First-principles data

rhombohedral LaGaO3 (R-3c); r2SCAN; mean on site force constant (La) 183 N/m; mean on site force constant (Ga) 281 N/m; mean on site force constant (O) 174 N/m
solid ethanol (C₂H₆O) (No. 7); r²SCAN+rVV10; mean on site force constant (C) 819 N/m; mean on site force constant (H) 228 N/m; mean on site force constant (O) 487 N/m
NiScF₅ (No. 15); r²SCAN+U; mean on site force constant (Ni) 252 N/m; mean on site force constant (Sc) 288 N/m; mean on site force constant (F) 128 N/m
LaCoSi (No. 129); r²SCAN+rVV10; mean on site force constant (La) 117 N/m; mean on site force constant (Co) 159 N/m; mean on site force constant (Si) 167 N/m
hexagonal iron germanide (No. 191); r2SCAN; mean on site force constant (Fe) 169 N/m; mean on site force constant (Ge) 126 N/m
AuSe₂O₅ (No. 15); r²SCAN+rVV10; mean on site force constant (Au) 218 N/m; mean on site force constant (Se) 479 N/m; mean on site force constant (O) 209 N/m
LiErSe₂ (No. 166); r2SCAN; mean on site force constant (Li) 14 N/m; mean on site force constant (Er) 128 N/m; mean on site force constant (Se) 95 N/m
Ti₂VO₅ (No. 15); r²SCAN+U; mean on site force constant (Ti) 323 N/m; mean on site force constant (V) 231 N/m; mean on site force constant (O) 201 N/m